First-principles data

## In₃Zn₂Ti₇ (space group Fmmm)
r2SCAN results
bulk modulus B0: 102 GPa

## Ga₂SrAs₂O₇ (space group R32)
r2SCAN results
electric field gradient Vzz at Sr: -3.25 ×10²¹ V/m²
Sr-site field-gradient asymmetry parameter: 0.00
abs(CQ) for Sr: 24.0 MHz
highest Sr NQR frequency: 3.99 MHz
electric field gradient Vzz at Ga: -3.94 ×10²¹ V/m²
Ga-site field-gradient asymmetry parameter: 0.00